Simulation summary

We ran r²SCAN on trigonal Pt3AgO [P-3] and found that its volumetric mass density is 15.68 g/cm^3, its energy above the convex hull of competing phases is 128 meV atom⁻¹, its E_coh is 4.66 eV atom⁻¹ and its N(EF) is 0.91 per eV per atom. When TaV2In [P63/mmc] is calculated with r²SCAN, the maximum atomic magnetic moment μ_max is 1.96 μ_B, the μ_0M_s is 0.00 T and the energy gain of the FM state over the most stable alternative spin configuration is -240 meV per magnetic atom. When orthorhombic Ti17CrAl6 [Amm2] (double counting: fixed, bands: pbesol, kelvin: 600) is calculated with PBEsol+DMFT at 600 K with a fixed double counting, paramagnetic, the DMFT-calculated electronic gap of the paramagnet is 0.0 eV, the effective mass enhancement from dynamical mean-field theory is 1.70, the linear specific-heat coefficient γ (DMFT, per f.u.) is 50.5 mJ/(mol K²), the DMFT persistent local moment is 2.08 μ_B and the DMFT instantaneous local magnetic moment is 2.92 μ_B. We ran r²SCAN on the hexagonal Ni2SbTe(10-10) surface [P-6m2] (non-spin-polarized) and found that its specific surface energy is 0.6 J/m2. When AgI [P-421m] is calculated with r2SCAN+rVV10, the calculated band gap is 1.6 eV. Experiment gives AgI (phase not stated) a band gap of 2.8 eV (direct). We ran r²SCAN on hexagonal ScMo2N3 [P63/mmc] and found that its volume is 10 Å³/atom. We ran r²SCAN on Sr2NiGa5Si [Cmcm] and found that its volumetric mass density is 5.60 g/cm^3, its energy above the convex hull of competing phases is 63 meV atom⁻¹, its E_coh is 3.49 eV atom⁻¹ and its N(EF) is 0.34 per eV per atom. When tetragonal Ti16CrAl15 [P4/mmm] is calculated with r²SCAN, the maximum atomic magnetic moment μ_max is 3.00 μ_B, the μ_0M_s is 0.09 T, the spin polarization ratio at the Fermi energy (absolute value) is 16 % and the energy gain of the FM state over the most stable alternative spin configuration is -39 meV per magnetic atom.